| Compound | Space group | System | Method | Result |
|---|---|---|---|---|
| IrPt8B | P-31m | - | GGA-PBE | volume 15 Å³ per atom |
| WXeBr6 | C2/c | no spin | r2SCAN+rVV10 | bulk modulus 10 GPa |